First-principles data

We ran vdW-DF-cx on trigonal Mo3ZrSe2Te6 [P3m1] and found that its density of electronic states g(E) within roughly 0.4 eV on either side of the Fermi level is 0.282 states/eV per atom. We ran r2SCAN on orthorhombic CdMgB4 [Fmmm] and found that its density of electronic states g(E) within roughly 0.4 eV on either side of the Fermi level is 0.211 states/eV per atom and its energy relative to the ordered Pmmm structure is -1.768 meV atom⁻¹. We ran PBEsol on Co6Nb7 mu phase (ε_[11-20] = +1%, uniaxial) and found that its density of electronic states g(E) within roughly 0.4 eV on either side of the Fermi level is 1.072 states/eV per atom, its ΔE vs. the undeformed cell is 1.108 meV atom⁻¹ and its axial stress under uniaxial loading (tensile positive) is 3.049 GPa. We ran r2SCAN on tetragonal NiAu2Cr [I-4m2] (in the CrPt2Ni lattice) and found that its density of electronic states g(E) within roughly 0.4 eV on either side of the Fermi level is 0.767 states/eV per atom and its max. atomic spin moment ms is 3.518 μB. When monoclinic Ni2SnSeS2 [C2/m] is calculated with AM05, the density of electronic states g(E) within roughly 0.4 eV on either side of the Fermi level is 0.543 states/eV per atom. We ran LDA on Hf4NiSb [P4/mcc] and found that its density of electronic states g(E) within roughly 0.4 eV on either side of the Fermi level is 0.997 states/eV per atom. We ran TM on triclinic In3Sc3Sb2Se4 [P-1] and found that its density of electronic states g(E) within roughly 0.4 eV on either side of the Fermi level is 0.188 states/eV per atom. We ran r2SCAN on cubic vanadium disulfide (VS2) [Fd-3m] and found that its density of electronic states g(E) within roughly 0.4 eV on either side of the Fermi level is 0.669 states/eV per atom, its spin polarization near the Fermi level is 85.75 % and its max. atomic spin moment ms is 1.173 μB. We ran PBEsol on orthorhombic PtLa4SeS2 [Cmmm] and found that its density of electronic states g(E) within roughly 0.4 eV on either side of the Fermi level is 0.656 states/eV per atom and its energy relative to the ordered P2/m structure is -0.887 meV atom⁻¹. When monoclinic Sn3Te4 [P21/c] is calculated with LDA, the density of electronic states g(E) within roughly 0.4 eV on either side of the Fermi level is 0.512 states/eV per atom. We ran vdW-DF2 on tetragonal Au2Pd10SeS [I4/mmm] (ε_[001] = -1%, uniaxial) and found that its density of electronic states g(E) within roughly 0.4 eV on either side of the Fermi level is 0.640 states/eV per atom. When Ta2MoAl7Co [Cm] is calculated with vdW-DF-C09, the density of electronic states g(E) within roughly 0.4 eV on either side of the Fermi level is 0.435 states/eV per atom.